Computed values

According to optB88-vdW, Sn7Ge6Pb2Si (space group Pm) (remark: doubtful: it includes the strain energy of another functional's geometry) has an alloy formation enthalpy from the Pm parent compounds Sn$_{7}$Ge$_{6}$Si$_{3}$ and Sn$_{7}$Ge$_{6}$Pb$_{3}$ of 12.15 meV atom⁻¹.